Simulation summary

*COH → *CO + *H on the Hf/N-terminated HfN(100) facet by optB88-vdW//rev-vdW-DF2 (remark: not checked against measurements) => reaction energy relative to isolated adsorbed species, without coadsorbate interactions -1.60 eV
Si–Ge bond cleavage in Si(OH)F2-GeH3 (a cluster model of SiGe) by F⁻ in aqueous solution, 3 further explicit waters, etchant at 1 mol/L, associative path by r²SCAN-D4/SMD//B3LYP-D4 (remark: this method missed its lab check; in ωB97M-V/SMD it lies below a neighboring minimum, so is no barrier from that side) => G(TS1) − G(separated reactants) for Si–F formation at 25 °C 10.5 kJ mol⁻¹, relative Gibbs energy of the third transition state (hydrogen transfer, 25 °C, separated reactants = 0) 9.4 kJ mol⁻¹, G_rel of the 4th TS (H transfer, 25 °C, zero at separated reactants) 13.1 kJ mol⁻¹